Computed values

| compound | space group | system | functional | result |
|---|---|---|---|---|
| ScIn₃Se₆ | R3m, no. 160 | - | mBEEF | calculated minimum direct band gap 1.048 eV |
| TiNb₂Ta₂N₅ | P3m1, no. 156 | using the TiNb₂Mo₂N₅ cell parameters | HSE06 | density of electronic states g(E) within roughly 0.2 eV on either side of the Fermi level 0.180 states/eV per atom |